Computed values

An O atom (bonded to 1 Ga and 3 Zn; 2.87 Å from the defect) at an O vacancy holding two H (charge +2; as one H on metal and a hydroxyl; the missing O was bonded to 3 In and 1 Zn; nearest metals Zn at 1.7 Å, In at 2.2 Å, In at 2.3 Å, In at 2.5 Å and Zn at 3.0 Å) in InGaZnO4 in the amorphous state was studied in HSE06 on r2SCAN geometries (remark: such values missed their lab check; a learned potential made the glass; the sign means little, as η is near 1), where its quadrupole coupling C_Q of ¹⁷O equals -1.93 MHz.